When a neutral P vacancy defect (site 6 of 6) in Al2GaIn3P6 in Cm (36-atom host supercell) is calculated with LDA (remark: doubtful), the net spin moment of the cell is 0.000 μB and the largest spin moment on one atom is 0.000 μB.
When C-site Cl in CHf6N in P-31c (x_Cl = 16.7%) is calculated with r²SCAN, the lattice constant a is 5.623 Å, the lattice constant c is 10.50 Å, the mean distance from the doped site to its 6 nearest neighbours is 2.451 Å and the change in volume per atom is 1.185 %.
When the (11-20) surface of LaNi2Ga in R-3m (12.4 Å film) is calculated with GGA-PBEsol, the density of states within about 0.2 eV of the Fermi level is 0.689 states/eV per atom.
We ran r²SCAN on the (110) surface of RhNiCu4 in P4/mmm (5.4 Å film) (remark: doubtful) and found that its surface energy is 1.96 J/m².
When N2NbY in P6_3/mmc is calculated with r²SCAN, the lattice constant a is 3.188 Å, the lattice constant c is 11.06 Å, the density is 7.156 g/cm³, the mean distance to the nearest neighbour is 2.280 Å and the shortest distance between two atoms is 2.256 Å.
We ran r²SCAN on Mo2Nb3Ru in Cmmm and found that its density of states within about 0.4 eV of the Fermi level is 0.541 states/eV per atom.
We ran r2SCAN+rVV10 on Ag4Au5Ge(101) surface in P4/mmm (11.4 Å thick film) (remark: doubtful: it includes the strain energy of another functional's geometry) and found that its surface energy is 1.27 J/m².
We ran r²SCAN on Bi3InSSeTe4 in Cm (remark: doubtful) and found that its hole mass (harmonic mean over directions) is 0.300 m_e.
We ran HSE06 on AsIn8P3Sb4 in Pm and found that its calculated gap between filled and empty levels is 0.083 eV.
We ran r2SCAN+D3(BJ) on a neutral Ta-on-W antisite (next to 6 Se) in TaW3S3Se5 in P3m1 (36-atom cell, from the pure elements) and found that its formation energy is -0.72 eV.
When AlAsIn4P4 in I-4m2 is calculated with PET-OMat-S (machine-learned potential), the bulk modulus is 60 GPa.
We ran r²SCAN on In-site Cd (site 1 of 2) in In3PdPt12 in P4/mmm (1 out of 6) and found that its density of states within about 0.4 eV of the Fermi level is 0.812 states/eV per atom.
When Cd substituting for In (site 1 of 2) in CaIn6Sn in P4/mmm (1 in 24) is calculated with GGA-PBEsol (remark: doubtful), the density of states within about 0.4 eV of the Fermi level is 0.424 states/eV per atom.
When CuLaPdSn2(010) surface in P2_1/m (6.7 Å thick film) is calculated with r2SCAN+SOC, the density of states within about 0.2 eV of the Fermi level is 0.701 states/eV per atom.
We ran r²SCAN on Ba2Ga3Si(11-20) surface in P-6m2 (4.3 Å thick film) and found that its work function is 2.91 eV.
When Fe15Mn in Pm-3m is calculated with r²SCAN, the lattice constant a is 5.702 Å.